Simulation summary

Within PBE0-D3(BJ)//ωB97X-D3(BJ), the gas-phase reaction MoO2(CH3O)Cl + CH3OH → MoO2(CH3O)2 + HCl (remark: the same calculation in ωB97M-V missed its lab check on activation energies) is found to have a H(TS) − H(separated reactants) at 298 K on the singlet (S = 0) surface of 19.6 kJ mol⁻¹.